Computed values

RPBE run on Si diffusion along the Σ5(210)[001] STGB in fcc Cu (remark: the same calculation in r2SCAN missed its lab check) finished: Q = E_f + Em along [001] (E_f = 0 if no defect must form) = 0.74 eV, Q = E_f + Em along [1-20] (E_f = 0 if no defect must form) = 0.94 eV, change in diffusion activation energy from bulk to boundary (direction of lowest activation energy) = -0.82 eV, ΔQ + E_seg for the direction of lowest activation energy, with ΔQ = Qgb − Q_bulk = -1.17 eV